Calculated properties

We ran PET-OMat-S (machine-learned potential) on As$_{3}$BiMg$_{6}$ (R-3m, no. 166) and found that its VRH shear modulus G is 18.20 GPa, its modulus of elasticity (Hill average) is 47.75 GPa, its second-order elastic constant C$_{11}$ is 77.25 GPa, its second-order elastic constant C$_{12}$ is 29.02 GPa, its second-order elastic constant C$_{13}$ is 33.88 GPa and its second-order elastic constant C$_{33}$ is 44.75 GPa.

We ran SevenNet-0 (machine-learned potential) on Ge3Sn3N8 (Cc) and found that its VRH shear modulus G is 52.81 GPa, its modulus of elasticity (Hill average) is 138.2 GPa, its ν$_{VRH}$ is 0.309, its Vickers hardness H$_{V}$ from an empirical formula is 7.974 GPa, its polycrystalline longitudinal sound velocity is 5.922 km/s and its polycrystalline shear wave velocity is 3.115 km/s.

We ran optB88-vdW on sphalerite-type CdSe and found that its VRH shear modulus G is 13.95 GPa, its modulus of elasticity (Hill average) is 38.29 GPa, its second-order elastic constant C$_{11}$ is 60.28 GPa, its second-order elastic constant C$_{12}$ is 45.22 GPa and its second-order elastic constant C$_{44}$ is 21.04 GPa. In the lab, CdSe (F-43m) shows a Young's modulus of 53 GPa (film, on GaSb (211)B substrate, nanoindentation). In the lab, CdSe (P63mc) shows a shear modulus of 15.3 GPa.

When GeSe2 (I-42d) is calculated with GGA-PBEsol (remark: doubtful: it relaxed to a cell whose proportions differ from the given one's by over 8%), the VRH shear modulus G is 10.83 GPa, the modulus of elasticity (Hill average) is 27.13 GPa, the second-order elastic constant C$_{11}$ is 33.06 GPa, the second-order elastic constant C$_{12}$ is 1.14 GPa and the second-order elastic constant C$_{13}$ is 21.83 GPa. In the lab, GeSe2 (amorphous) shows a shear modulus of 11 GPa and a Young's modulus of 27.5 GPa.

When CHf$_{2}$N$_{3}$Ti$_{2}$ (R3m, no. 160) is calculated with PET-OMat-S (machine-learned potential), the VRH shear modulus G is 156.3 GPa, the modulus of elasticity (Hill average) is 387.9 GPa, the second-order elastic constant C$_{11}$ is 454.8 GPa, the second-order elastic constant C$_{12}$ is 146.0 GPa, the second-order elastic constant C$_{13}$ is 151.5 GPa and the second-order elastic constant C$_{33}$ is 437.6 GPa.

When C15 Mn$_{2}$Zr (Fd-3m, no. 227) is calculated with SevenNet-0 (machine-learned potential), the VRH shear modulus G is 16.73 GPa, the modulus of elasticity (Hill average) is 48.63 GPa, the second-order elastic constant C$_{11}$ is 203.5 GPa, the second-order elastic constant C$_{12}$ is 157.8 GPa, the second-order elastic constant C$_{44}$ is 13.54 GPa and the ν$_{VRH}$ is 0.453.

We ran rigid-ion Morse (force field) on MgZnO2 (P3m1) and found that its VRH shear modulus G is 34.33 GPa, its modulus of elasticity (Hill average) is 94.87 GPa and its total energy with respect to the Cm structure is 1.09 meV per atom.

We ran PET-OMat-S (machine-learned potential) on epsilon-H$_{2}$Zr and found that its VRH shear modulus G is 23.92 GPa, its modulus of elasticity (Hill average) is 67.65 GPa, its second-order elastic constant C$_{11}$ is 217.8 GPa, its second-order elastic constant C$_{12}$ is 102.8 GPa, its second-order elastic constant C$_{13}$ is 109.3 GPa and its second-order elastic constant C$_{33}$ is 138.1 GPa.

We ran MACE-MPA-0 (machine-learned potential) on Sc4InN5 (R-3m) and found that its VRH shear modulus G is 127.4 GPa, its modulus of elasticity (Hill average) is 310.3 GPa, its second-order elastic constant C$_{11}$ is 391.4 GPa, its second-order elastic constant C$_{12}$ is 104.0 GPa, its second-order elastic constant C$_{13}$ is 82.12 GPa and its second-order elastic constant C$_{33}$ is 337.4 GPa.

We ran MACE-MPA-0 (machine-learned potential) on NbNi$_{6}$V (C2/m, no. 12) and found that its VRH shear modulus G is 98.13 GPa, its modulus of elasticity (Hill average) is 255.4 GPa, its ν$_{VRH}$ is 0.301, its polycrystalline longitudinal sound velocity is 6.338 km/s, its polycrystalline shear wave velocity is 3.381 km/s and its θ$_{D}$ from elastic constants is 491.2 K.

We ran PET-OMat-S (machine-learned potential) on O$_{6}$SbSr$_{2}$V (P4/mmm, no. 123) and found that its VRH shear modulus G is 66.11 GPa, its modulus of elasticity (Hill average) is 172.0 GPa, its second-order elastic constant C$_{11}$ is 248.7 GPa, its second-order elastic constant C$_{12}$ is 97.42 GPa, its second-order elastic constant C$_{13}$ is 75.29 GPa and its second-order elastic constant C$_{33}$ is 304.6 GPa.

We ran SevenNet-0 (machine-learned potential) on GeHf$_{2}$O$_{8}$Si (C2/m, no. 12) and found that its VRH shear modulus G is 113.7 GPa, its modulus of elasticity (Hill average) is 292.1 GPa, its ν$_{VRH}$ is 0.285, its polycrystalline longitudinal sound velocity is 7.078 km/s, its polycrystalline shear wave velocity is 3.881 km/s and its θ$_{D}$ from elastic constants is 583.8 K.

We ran SevenNet-0 (machine-learned potential) on N$_{4}$Sc$_{3}$Ti (Pm-3m, no. 221) (same cell size and shape as YSc$_{3}$N$_{4}$) and found that its VRH shear modulus G is 80.56 GPa, its modulus of elasticity (Hill average) is 201.5 GPa, its second-order elastic constant C$_{11}$ is 211.8 GPa, its second-order elastic constant C$_{12}$ is 96.19 GPa and its second-order elastic constant C$_{44}$ is 100.6 GPa.

When Cu2InScO4 (P-3m1) is calculated with GGA-PBE, the VRH shear modulus G is 40.92 GPa, the modulus of elasticity (Hill average) is 110.9 GPa, the second-order elastic constant C$_{11}$ is 182.7 GPa, the second-order elastic constant C$_{13}$ is 94.58 GPa and the second-order elastic constant C$_{44}$ is 19.29 GPa.

When ordered Ta$_{0.5}$Nb$_{0.5}$N (Imm2, no. 44) is calculated with MACE-MPA-0 (machine-learned potential), the VRH shear modulus G is 172.7 GPa, the modulus of elasticity (Hill average) is 453.8 GPa, the ν$_{VRH}$ is 0.314, the polycrystalline longitudinal sound velocity is 7.451 km/s, the polycrystalline shear wave velocity is 3.878 km/s and the θ$_{D}$ from elastic constants is 582.5 K.

When NaCuI2 (P4/mmm) is calculated with DFT-LDA, the VRH shear modulus G is 17.12 GPa, the modulus of elasticity (Hill average) is 44.80 GPa, the second-order elastic constant C$_{11}$ is 62.14 GPa, the second-order elastic constant C$_{12}$ is 32.34 GPa, the second-order elastic constant C$_{13}$ is 22.70 GPa and the second-order elastic constant C$_{33}$ is 71.08 GPa.